DFT results

At the r²SCAN+rVV10 level, bis(acetylacetonato)dioxomolybdenum adsorbed on a full inhibitor layer of aniline (bound by aniline → C6H6N* + ½ H2; 2.6 per nm²), less one molecule per cell, on Mo (110), bare (1.54 nm² supercell) shows a shortest distance from the molecule's O to the surface's Mo of 2.06 Å, a shortest distance from the molecule's Mo to the surface's Mo of 2.64 Å, a height of the precursor's Mo above the undisturbed layer's top heavy atom of -0.2 Å and a net Bader charge of the adsorbed molecule of -2.41 e.
According to r²SCAN+rVV10, Ti(NMe2)4 adsorbed on bare RuAl(110) (not dissociated, surface concentration 1.00E14 cm-2) (remark: this method missed its lab check) has an adsorption energy (negative if bound) of -2.91 eV.
At the ωB97M-V//r²SCAN+rVV10 level, the ligand transfer F* + SiCl4 → Cl* + SiFCl3, which hands Cl to a top La atom (originally bonded to 9 F; already with 1 Cl in place of as many F) on (0001) LaF3 (1.33 nm² surface cell) (remark: r2SCAN+rVV10 missed its lab check on barriers; other bonds change too; the barrier may be largely the molecule's release from another site) shows an activation barrier (from the adsorbed state) of 0.39 eV, a transition-state energy (relative to the separated reactants) of -0.29 eV, a reverse barrier (from the adsorbed products) of 1.03 eV and an overall barrier (largest rise from any state to a later one, desorption included) of 0.68 eV.
At the PBEsol level, a substitutional H atom in Ge (charge state -3, H relaxed off-center, resembling an interstitial–vacancy pair) (remark: rough, as its electronic state depends on the k-points; the host's gap nearly or wholly closes in this functional; rough, as an atom is too loosely held to be harmonic; sensitive to a small gap between the defect's levels) shows an on-site force constant of H (softest direction) of 0.4 eV/Å², an on-site force constant of H (intermediate direction) of 0.4 eV/Å² and an on-site force constant of H (stiffest direction) of 11.6 eV/Å².
At the CCSD(T)//PBE0-D3(BJ) level, the gas-phase reaction MoHF4 → MoF3 + HF (remark: not checked against measurements) shows a reaction enthalpy at 298 K of 44.5 kJ/mol.
At the rev-vdW-DF2 level, Ta(CH3O)3N* → Ta(CH3O)2N* + CH3O* on the N-terminated ε-TaN(10-11) surface (remark: this method missed its lab check) shows an activation barrier from the adsorbed reactant of 0.45 eV.
According to ωB97M-V without VV10//ωB97X-D3(BJ), gaseous TiCp(NMe2) (name: (cyclopentadienyl)(dimethylamido)titanium) has a dipole moment of 1.25 D.
At the r²SCAN + SOC level, Nb3Te4 (space group P63/m) (r2SCAN structure) (remark: without dispersion, so weakly bound layers or chains may lie too far apart) shows a ballistic conductance per area (across the (0001) plane) of 0.294 ×10¹⁵ S/m², a ballistic conductance per area (across the (10-10) plane) of 0.0413 ×10¹⁵ S/m², a ballistic conductance per area (across the (11-20) plane) of 0.0409 ×10¹⁵ S/m² and a ballistic conductance per area (across the (10-11) plane) of 0.274 ×10¹⁵ S/m².
According to HSE06, monoclinic (P21/c) ZrO2 with Al on 6.25% of the cation sites, Ga on 6.25% of the cation sites and compensating vacancies on 3.12% of the O sites (stress-free, one quasi-random Zr28Al2Ga2O62 cell) (remark: not checked against measurements) has a shortest edge of the pseudocubic cell of 5.117 Å, a middle edge of the pseudocubic cell of 5.148 Å and a longest edge of the pseudocubic cell of 5.303 Å.
At the ωB97M-V/SMD//B3LYP-D4 level, ethylenediamine-assisted hydrolysis of the Si–C bond in the low-k organosilicate cluster model SiF3–CH3 in aqueous solution (extra explicit waters: 3, etchant: 1 M, mechanism: associative) (remark: this method missed its lab check) shows an electronic energy of the reactant complex relative to the separated reactants of -17.4 kJ/mol, an electronic energy of the first transition state relative to the separated reactants (Si-O forms and H transfer) of -14.2 kJ/mol, an electronic energy of the first intermediate relative to the separated reactants (adduct) of -85.2 kJ/mol, an electronic energy of the second transition state relative to the separated reactants (Si-O forms and H transfer) of -42.5 kJ/mol, an electronic energy of the second intermediate relative to the separated reactants (adduct) of -60.0 kJ/mol and an electronic energy of the third transition state relative to the separated reactants (Si-C breaks and H transfer) of 50.1 kJ/mol.
According to DD-RSH-CAM, a substitutional Au atom in C (space group Fd-3m) (remark: spin-orbit coupling matters here, and is left out; less sure for a partly filled d or f shell) has a transition level above valence band (+2/+1) of 0.80 eV, a transition level below conduction band (+2/+1) of 4.76 eV, a transition level above valence band (+1/0) of 1.86 eV, a transition level below conduction band (+1/0) of 3.70 eV, a transition level above valence band (0/-1) of 3.69 eV and a transition level below conduction band (0/-1) of 1.87 eV.
According to rev-vdW-DF2, the splitting of adsorbed SiH into hydrogen and silicon adatoms on the CoSi(100) face with a mixed cobalt and silicon termination has a Si-H distance in the transition state (breaking bond) of 2.17 Å, a magnitude of the transition state's imaginary frequency (rigid slab) of 153 cm-1, a net Bader charge on the adsorbate in the transition state of 0.07 e and a zero-point correction to the forward barrier of -0.03 eV.